Simulation summary

Within DFT (PBEsol), a neutral gallium vacancy defect ($\mathrm{v_{Ga}}$) in orthorhombic ScInGaN$_{3}$ (space group Imm2, #44) (under -2.4% of biaxial strain in the (001) plane ({001} on the underlying tetragonal axes), 30-atom cell) is found to have a calculated maximum gap around the Fermi energy of 0.998 eV and a calculated gap between the highest occupied and lowest unoccupied levels of 0.022 eV.

Within DFT (PBEsol), hexagonal AgRu(11$\bar{2}$0) surface (space group P$\bar{6}$m2, #187) (5.4 Å film) is found to have a calculated E$_{g}$ of 0.00 eV.

Within DFT (PBEsol), orthorhombic Pb$_{2}$LaNbS$_{5}$O (space group Pmm2, #25) (remark: doubtful) is found to have a m$_{h}$* (harmonic average over directions) of 0.504 m_e.

Within DFT (PBEsol), trigonal InGaAlP$_{3}$ (space group P3m1, #156) is found to have a lattice parameter along the a axis of 3.952 Å and a lattice parameter c of 9.722 Å.

Within DFT (LDA), substitutional nitrogen on the oxygen site ($\mathrm{N_{O}}$) in α-quartz SiO$_{2}$ (5.56% N) is found to have a total spin magnetic moment of the cell of 1 μB and a largest local spin magnetic moment μ$_{spin}$ of 0.688 μB.

Substitutional iron on the cobalt site ($\mathrm{Fe_{Co}}$) in rhombohedral NiCoO$_{2}$ (space group R$\bar{3}$m, #166) (1 in 7) was studied in DFT (LDA), where its DOS within ~0.4 eV of E$_{F}$ equals 0.755 states/eV per atom, its spin polarisation of the electronic states near the Fermi level equals -11.98 %, its total spin magnetic moment of the cell equals 1.061 μB and its largest local spin magnetic moment μ$_{spin}$ equals 1.257 μB.

Within DFT (PBEsol), a (110) film of TaC (about 9 Å thick) is found to have a lattice parameter along the a axis of 3.142 Å, a b lattice parameter of 4.443 Å, a mean NN distance of 2.160 Å and a thickness between the outermost atoms of 7.901 Å.

tetragonal Rb$_{3}$BrI$_{2}$(110) surface (space group P4/mmm, #123) (9.1 Å film) was studied in HSE06@PBE, where its electron affinity χ equals 1.46 eV.

Within DFT (r2SCAN), tetragonal WGeSi(110) surface (space group I4mm, #107) (7.0 Å film) is found to have a vacuum work function of 4.38 eV.

Within MACE-MPA-0 (machine-learned potential), FeCoB2 (space group I-4m2) is found to have a bulk modulus B of 242 GPa.

tetragonal SnP(100) surface (11.6 Å film) was studied in optB86b-vdW, where its vacuum work function equals 4.93 eV.

A neutral B vacancy in Ni20B6Sn3 (space group Fm-3m) (29-atom cell, from the pure elements) was studied in DFT (r2SCAN), where its E$_{form}$ equals 1.91 eV.